Computed values

r2SCAN+rVV10, from the Fermi surface run on Ga2Ru (#139) finished: average Drude plasma frequency = 1.67 eV
r2SCAN, of the electrons alone, at long wavelengths run on SnPb2I2Cl4 (#166) finished: optical anisotropy Δn = 0.161, index of refraction (n) = 2.219
DFT (r2SCAN) run on ThRu3C (Pm-3m), (110) surface finished: surface energy per unit area = 2.25 J m⁻²
r2SCAN+U run on YNiO3 (P21/c) finished: maximum local magnetic moment = 1.48 μ_B, spontaneous magnetization = 0.22 T, energy advantage of parallel spin alignment over the best alternative arrangement = 29 meV per magnetic atom; vs experiment: ordered moment 0.7 μB (monoclinic perovskite, for Ni, Ni4+ site of charge-disproportionated structure)